Simulation summary

## Sn2Al3CoY3(10-10) (space group P-62m), d_slab = 18.6 Å
r2SCAN+rVV10 results
electronic DOS in a window of about ±0.2 eV centered on the Fermi energy: 0.382 states/eV per atom